Calculated properties

Within DFT (r2SCAN), H interstitial in an amorphous In-Ti mixed oxide (In:Ti = 5:1 by moles of metal) (N = 155 atoms, sample 4, EF − E_CBM = 0, with respect to ½H2) (remark: a learned potential made the glass; the activation energy is too high, to judge by measurements on In-Ga-Zn oxides) is found to have a lowest formation energy plus long-range migration barrier (charge +1) of 0.22 eV.
Within hybrid DFT (HSE06), H interstitial in an amorphous In-Zn mixed oxide (In:Zn = 1:2 by moles of metal) (averaged over samples, Fermi level at EC, chemical potential from ½H2) (remark: a learned potential made the glass; the activation energy is too high, to judge by measurements) is found to have a lowest formation energy plus long-range migration barrier (charge +1) of -0.03 eV.
interstitial H in a-InGaZnO4 at a reduced density of 4.75 g/cm³ (N = 168 atoms, sample 4, EF − E_CBM = 0, with respect to ½H2) was studied in HISS (remark: a learned potential made the glass; the activation energy is too high, to judge by measurements), where its lowest formation energy plus long-range migration barrier (charge +1) equals 0.58 eV.
H interstitial in an amorphous In-Mg mixed oxide (In:Mg = 5:1 by moles of metal) (averaged over samples, Fermi level at EC, chemical potential from ½H2) was studied in HISS (remark: a learned potential made the glass; the activation energy is too high, to judge by measurements on In-Ga-Zn oxides), where its lowest formation energy plus long-range migration barrier (charge +1) equals 0.20 eV.